DFT results

When trimethylindium adsorbed on a full inhibitor layer of butanethiol (bound by BuSH + OH* → C4H9S* + H2O; 3.3 per nm²), less one molecule per cell, on amorphous HfO2 with 6.7 OH per nm² (1.19 nm² cell, gas at 10 Pa) is calculated with transition-state theory on HSE06-D3(BJ)//r²SCAN+rVV10 (remark: not checked against measurements; one patch of a glass that a learned potential made; with estimated vibrations), the log10 of the equilibrium fractional coverage of the molecular (non-dissociated) precursor state at 250 °C, ignoring its reactions is -4.0.
We ran transition-state theory on HSE06-D3(BJ)//r²SCAN+rVV10 on HfCl4 adsorbed on a full inhibitor layer of (dimethylamino)dimethyl(3,3,3-trifluoropropyl)silane (bound by SiMe2(C2H4CF3)(NMe2) + H* → SiC5H10F3* + C2H7N; 2.1 per nm²), less one molecule per cell, on amorphous SiO2 with 4.1 OH per nm² (1.45 nm² cell, gas at 10 Pa) (remark: not checked against measurements; one patch of a glass that a learned potential made; the slab has a lower form; with estimated vibrations) and found that its log10 of the equilibrium fractional coverage of the molecular (non-dissociated) precursor state at 250 °C, ignoring its reactions is -4.0.
When bis(ethylbenzene)molybdenum adsorbed on pristine amorphous Al2O3 (supercell area 1.11 nm², p_gas = 10 Pa) is calculated with transition-state theory on optB88-vdW//r²SCAN+rVV10 (remark: not checked against measurements; crowded by its periodic images; includes a rearrangement of the surface; one patch of a glass that a learned potential made), the log10 of the equilibrium fractional coverage of the molecular (non-dissociated) precursor state at 250 °C, ignoring its reactions is 0.0.
We ran transition-state theory on ωB97M-V//r²SCAN+rVV10 on tricarbonyl(trimethylenemethane)ruthenium adsorbed on a full inhibitor layer of pinacolborane (bound by HBpin + H* → BC6H12O2* + H2; 1.7 per nm²), less one molecule per cell, on amorphous Si3N4 with 4.3 NH2 and 4.3 NH per nm² (1.16 nm² cell, gas at 10 Pa) (remark: not checked against measurements; one patch of a glass that a learned potential made; the slab has a lower form; with estimated vibrations) and found that its log10 of the equilibrium fractional coverage of the molecular (non-dissociated) precursor state at 250 °C, ignoring its reactions is -5.9.
We ran transition-state theory on rev-vdW-DF2//r²SCAN+rVV10 on (1-ethyl-1,4-cyclohexadiene)(ethylbenzene)ruthenium adsorbed on a full inhibitor layer of 3-hexyne (bound by hexyne → C6H9* + ½ H2; 2.7 per nm²), less one molecule per cell, on bare Cu(111) (1.48 nm² cell, gas at 10 Pa) (remark: not checked against measurements; with estimated vibrations) and found that its log10 of the equilibrium fractional coverage of the molecular (non-dissociated) precursor state at 250 °C, ignoring its reactions is -7.2.
We ran transition-state theory on rev-vdW-DF2//r²SCAN+rVV10 on SiH3(NSi2H6) adsorbed on a full inhibitor layer of butanethiol (bound by BuSH → C4H9S* + ½ H2; 5.6 per nm²) on bare TiN(100) slab (supercell area 1.78 nm², p_gas = 10 Pa) (remark: not checked against measurements; the reference layer relaxed to a lower form; with estimated vibrations) and found that its log10 of the equilibrium fractional coverage of the molecular (non-dissociated) precursor state at 250 °C, ignoring its reactions is -9.9.
We ran transition-state theory on optB88-vdW//r²SCAN+rVV10 on tetrakis(dimethylamido)hafnium adsorbed on a full inhibitor layer of phenylphosphonic acid (bound by PhPO3H2 → PC6H6O3* + ½ H2; 2.0 per nm²) on bare W(110) (1.48 nm² cell, gas at 10 Pa) (remark: not checked against measurements; with estimated vibrations) and found that its log10 of the equilibrium fractional coverage of the molecular (non-dissociated) precursor state at 250 °C, ignoring its reactions is -5.3.
We ran transition-state theory on r²SCAN+rVV10 on HfCl4 adsorbed on a full inhibitor layer of acetone (bound by acetone → C3H5O* + ½ H2; 4.4 per nm²) on clean (0001) surface of ruthenium (supercell area 1.57 nm², p_gas = 10 Pa) (remark: not checked against measurements; it binds more strongly between the inhibitors; rates may be too high at low temperature; the inhibitors move aside, over an unknown barrier; with estimated vibrations) and found that its log10 of the equilibrium fractional coverage of the molecular (non-dissociated) precursor state at 250 °C, ignoring its reactions is -7.3.
When H2 adsorbed on a full inhibitor layer of acetic acid (bound by AcOH + OH* → C2H3O2* + H2O; 3.8 per nm²) on disordered RuO2 adlayer on Ru(0001) with surface OH coverage of 3.8 per nm² (model of native RuOx on Ru) (supercell area 1.57 nm², p_gas = 10 Pa) is calculated with transition-state theory on optB88-vdW//r²SCAN+rVV10 (remark: r2SCAN+rVV10 missed its lab check on layers' densities and losses; its electronic state is in doubt; one patch of a glass that a learned potential made), the log10 of the equilibrium fractional coverage of the molecular (non-dissociated) precursor state at 250 °C, ignoring its reactions is -9.8.
We ran transition-state theory on HSE06-D3(BJ)//r²SCAN+rVV10 on bis(ethylcyclopentadienyl)ruthenium adsorbed on a full inhibitor layer of bis(dimethylamino)dimethylsilane (bound by SiMe2(NMe2)2 + H* → SiC4H12N* + C2H7N; 2.0 per nm²) on a-MoO3 with 4.1 OH/nm² (Mo native oxide model) (supercell area 1.46 nm², p_gas = 10 Pa) (remark: not checked against measurements; one patch of a glass that a learned potential made; with estimated vibrations) and found that its log10 of the equilibrium fractional coverage of the molecular (non-dissociated) precursor state at 250 °C, ignoring its reactions is -7.4.
We ran transition-state theory on optB88-vdW//r²SCAN+rVV10 on tetrakis(dimethylamido)hafnium adsorbed on a full inhibitor layer of butanethiol (bound by BuSH → C4H9S* + H*; 3.6 per nm²) on clean CoSi2(111) terminated by a Si-Co-Si trilayer (supercell area 1.10 nm², p_gas = 10 Pa) (remark: not checked against measurements; with estimated vibrations) and found that its log10 of the equilibrium fractional coverage of the molecular (non-dissociated) precursor state at 250 °C, ignoring its reactions is -5.3.
We ran transition-state theory on optB88-vdW//r²SCAN+rVV10 on tetrakis(dimethylamido)hafnium adsorbed on a full inhibitor layer of ethanol (bound by EtOH + OH* → C2H5O* + H2O; 5.7 per nm²) on (0001) surface of wurtzite CoO bearing 5.7 bridging OH groups per square nanometre, representing cobalt native oxide (supercell area 1.40 nm², p_gas = 10 Pa) (remark: not checked against measurements; this method nearly closes the oxide's gap; with estimated vibrations) and found that its log10 of the equilibrium fractional coverage of the molecular (non-dissociated) precursor state at 250 °C, ignoring its reactions is -7.6.